Computed values

compound, symmetry, functional, c_V(298 K) [J/(g K)]
rhombohedral MgGa2S4, R-3m, r2SCAN+rVV10, 0.528
tetragonal Na2Al(OH)4Cl, P4/nmm, DFT (r2SCAN), 1.09
Zn3BeS4, I-42m, DFT (r2SCAN), 0.515
monoclinic BaMnP2O7, P21/c, r2SCAN+U, 0.506